Simulation summary

a-InGaZnO$_4$, O atom (bonded to 2 In and 1 Zn; 2.97 Å from the defect) at an O vacancy holding two H (charge 0; as two H on metals; the missing O was bonded to 3 In and 1 Zn; nearest metals In at 2.1 Å, In at 2.3 Å, Zn at 2.3 Å, In at 2.4 Å and Zn at 2.9 Å) / r2SCAN (remark: such values missed their lab check; a learned potential made the glass; includes a lasting rearrangement of the glass; the sign means little, as η is near 1) / quadrupole coupling C_Q of ¹⁷O: 3.91 MHz / field-gradient asymmetry η: 0.93